rev-vdW-DF2 with spin-orbit coupling predicts that WSe₂ (3 layers, stacked AbA BcB CaC) (stacking read from the bottom up, capitals denote anions, electrostatically doped in a symmetric double-gate geometry, carrier temperature 300 K, ions clamped) (remark: not checked against measurements) has a fraction of holes in layer 1 from the bottom at p = 0.3×10¹³ cm⁻² of 0.08, a fraction of holes in layer 2 from the bottom at p = 0.3×10¹³ cm⁻² of 0.28, a fraction of holes in layer 3 from the bottom at p = 0.3×10¹³ cm⁻² of 0.64, a fraction of carriers in layer 1 from the bottom at an electron density of 0.3×10¹³ cm⁻² of 0.39, a fraction of carriers in layer 2 from the bottom at an electron density of 0.3×10¹³ cm⁻² of 0.44 and a fraction of carriers in layer 3 from the bottom at an electron density of 0.3×10¹³ cm⁻² of 0.16. rev-vdW-DF2 with spin-orbit coupling predicts that a 3-layer stack of InSe in AbbA CaaC AbbA stacking (stacking read from the bottom up, capitals denote anions, electrostatically doped in a symmetric double-gate geometry, carrier temperature 300 K, ions clamped) (remark: not checked against measurements) has a fraction of holes in layer 1 from the bottom at p = 0.3×10¹³ cm⁻² of 0.27, a fraction of holes in layer 2 from the bottom at p = 0.3×10¹³ cm⁻² of 0.47, a fraction of holes in layer 3 from the bottom at p = 0.3×10¹³ cm⁻² of 0.27, a fraction of carriers in layer 1 from the bottom at an electron density of 0.3×10¹³ cm⁻² of 0.33, a fraction of carriers in layer 2 from the bottom at an electron density of 0.3×10¹³ cm⁻² of 0.34 and a fraction of carriers in layer 3 from the bottom at an electron density of 0.3×10¹³ cm⁻² of 0.33. rev-vdW-DF2 with spin-orbit coupling predicts that a 3-layer stack of BN in Ab Ca Ab stacking (stacking read from the bottom up, capitals denote anions, electrostatically doped in a symmetric double-gate geometry, carrier temperature 300 K, ions clamped) (remark: not checked against measurements) has a fraction of holes in layer 1 from the bottom at p = 0.3×10¹³ cm⁻² of 0.14, a fraction of holes in layer 2 from the bottom at p = 0.3×10¹³ cm⁻² of 0.72 and a fraction of holes in layer 3 from the bottom at p = 0.3×10¹³ cm⁻² of 0.14. rev-vdW-DF2 with spin-orbit coupling predicts that a 3-monolayer-thick MoSe₂ film stacked AbA/BcB/AbA (stacking read from the bottom up, capitals denote anions, electrostatically doped in a symmetric double-gate geometry, carrier temperature 300 K, ions clamped) (remark: not checked against measurements) has a fraction of holes in layer 1 from the bottom at p = 0.3×10¹³ cm⁻² of 0.19, a fraction of holes in layer 2 from the bottom at p = 0.3×10¹³ cm⁻² of 0.61, a fraction of holes in layer 3 from the bottom at p = 0.3×10¹³ cm⁻² of 0.19, a fraction of carriers in layer 1 from the bottom at an electron density of 0.3×10¹³ cm⁻² of 0.29, a fraction of carriers in layer 2 from the bottom at an electron density of 0.3×10¹³ cm⁻² of 0.41 and a fraction of carriers in layer 3 from the bottom at an electron density of 0.3×10¹³ cm⁻² of 0.29. LDA gives a 3-monolayer-thick MoS₂ film stacked AbA/BcB/AbA (stacking read from the bottom up, capitals denote anions, electrostatically doped in a symmetric double-gate geometry, carrier temperature 300 K, ions clamped) (remark: not checked against measurements) a fraction of holes in layer 1 from the bottom at p = 0.3×10¹³ cm⁻² of 0.20, a fraction of holes in layer 2 from the bottom at p = 0.3×10¹³ cm⁻² of 0.61, a fraction of holes in layer 3 from the bottom at p = 0.3×10¹³ cm⁻² of 0.20, a fraction of carriers in layer 1 from the bottom at an electron density of 0.3×10¹³ cm⁻² of 0.31, a fraction of carriers in layer 2 from the bottom at an electron density of 0.3×10¹³ cm⁻² of 0.38 and a fraction of carriers in layer 3 from the bottom at an electron density of 0.3×10¹³ cm⁻² of 0.31. LDA gives a 3-monolayer-thick WS₂ film stacked AbA/BcB/AbA (stacking read from the bottom up, capitals denote anions, electrostatically doped in a symmetric double-gate geometry, carrier temperature 300 K, ions clamped) (remark: not checked against measurements) a fraction of holes in layer 1 from the bottom at p = 0.3×10¹³ cm⁻² of 0.20, a fraction of holes in layer 2 from the bottom at p = 0.3×10¹³ cm⁻² of 0.60, a fraction of holes in layer 3 from the bottom at p = 0.3×10¹³ cm⁻² of 0.20, a fraction of carriers in layer 1 from the bottom at an electron density of 0.3×10¹³ cm⁻² of 0.31, a fraction of carriers in layer 2 from the bottom at an electron density of 0.3×10¹³ cm⁻² of 0.37 and a fraction of carriers in layer 3 from the bottom at an electron density of 0.3×10¹³ cm⁻² of 0.31.